Calculated properties

compound & symmetry & case & functional & remark & result & measured \\
\hline
ScIn$_2$N$_3$ & Cmc2$_1$, no. 36 & -0.5% uniaxial strain along [001] & PBEsol & - & volume per atom 15 Å^3/atom & - \\
LaLuAl$_2$O$_6$ & P-3m1, no. 164 & +1.5% biaxial strain in the (11-20) plane & PBE & - & conduction-band effective mass 0.38 m0 & - \\
ordered GaTe$_{0.5}$Se$_{0.25}$S$_{0.25}$ & P3m1, no. 156 & -2.4% biaxial strain in the (0001) plane & PBE+D3(BJ) & - & a 3.808 Å; c lattice constant 16.33 Å; theoretical density 5.223 g/cc; mean nearest-neighbor separation 2.476 Å; min. S–1NN distance 2.409 Å; longest S bond length in the first coordination shell 2.409 Å & - \\
CoPt$_2$Ni & Cmmm, no. 65 & -1% biaxial strain in the (010) plane & PBEsol & - & volume per atom 13 Å^3/atom & - \\
Au$_4$VO$_4$ & I-42m, no. 121 & - & PBEsol & - & volume per atom 15 Å^3/atom & - \\
CrVTe$_4$ & P2/m, no. 10 & +5.4% shear strain between [010] and [001] & LDA & - & calculated E$_g$ 0.0 eV & - \\
K$_4$ZrCO$_6$ & C2, no. 5 & on the lattice of K4TiCO6 & B3LYP & - & calculated E$_g$ 5.3 eV & - \\
Ag$_3$In$_3$Bi$_2$ & Pmm2, no. 25 & at 4 GPa & MACE-MPA-0 (machine-learned potential) & - & volume per atom 23 Å^3/atom & - \\
ordered GaSe$_{0.75}$S$_{0.25}$ & P3m1, no. 156 & - & TASK & - & calculated minimum direct band gap 2.127 eV & - \\
ordered ZnS$_{0.25}$Se$_{0.5}$Te$_{0.25}$ & Ama2, no. 40 & - & PBE & - & theoretical density 4.988 g/cc; mean nearest-neighbor separation 2.456 Å; a 8.178 Å; unit-cell parameter b 8.176 Å; c lattice constant 11.53 Å & - \\
In7AlAs8 & Pmm2 & +3% biaxial strain in the (001) plane & PBEsol & - & volume per atom 28 Å^3/atom & - \\
Ag$_{12}$Sn$_3$Sb & Pmm2, no. 25 & - & r2SCAN & - & E$_{form}$ 0.0 eV atom⁻¹ & - \\
YSc$_2$InN$_4$ & I4/mmm, no. 139 & +6.75% shear strain between [110] and [001] & r²SCAN+rVV10 & - & conduction-band effective mass 0.35 m0 & - \\
PdNi2 & Immm & - & PBE & - & DOS within ~0.2 eV of E$_F$ 1.592 states/eV per atom; mean Fermi velocity ⟨v$_F$⟩ 2.489 10⁵ m/s; DOS spin polarization near E$_F$ -82.26 %; max. atomic spin moment m$_s$ 0.744 μB & - \\
LaScO3 & P3m1 & - & PBEsol & - & conduction-band effective mass 1.02 m0 & - \\
InAlO$_3$ & R32, no. 155 & - & MACE-MPA-0+D3(BJ) (machine-learned potential) & without LO-TO splitting & ω$_{max}$(Γ) 672 cm⁻¹ & - \\
Co$_6$GeSi$_5$ & Pmm2, no. 25 & -2.25% uniaxial strain along [001] & PBE & - & DOS within ~0.4 eV of E$_F$ 0.688 states/eV per atom; DOS spin polarization near E$_F$ -4.02 %; max. atomic spin moment m$_s$ 0.418 μB & - \\
ordered CdS$_{0.75}$Te$_{0.25}$ & Amm2, no. 38 & +1% biaxial strain in the (010) plane & PBE & doubtful: the gap is so narrow that the bands may be inverted & direction-averaged hole mass m$_h$ (harmonic mean) 0.181 m0 & - \\
Al$_3$PAs$_2$ & Imm2, no. 44 & - & r2SCAN & doubtful: it includes the strain energy of another functional's geometry & E$_{form}$ -0.7 eV atom⁻¹ & - \\
Y$_2$In$_2$AlN$_5$ & Imm2, no. 44 & at 3 GPa & PBE & - & longest In bond length in the first coordination shell 2.432 Å; relative change in volume ΔV/V$_0$ -1.739 % & - \\
NbSn$_2$Te$_6$ & C2/m, no. 12 & - & SCAN & - & calculated E$_g$ 0.0 eV & - \\
MnFe$_3$ & P4/mmm, no. 123 & +1% biaxial strain in the (100) plane & PET-OMat-S (machine-learned potential) & - & volume per atom 11 Å^3/atom & - \\
wurtzite cadmium selenide & - & - & LDA & - & lowest zone-center optical phonon frequency (negative if imaginary) 32.79 cm⁻¹ & - \\
GdN & Fm-3m & - & r²SCAN+D3(BJ) & - & net magnetic moment μ 3.5 μB/atom & saturation moment per atom 3.5 μB \\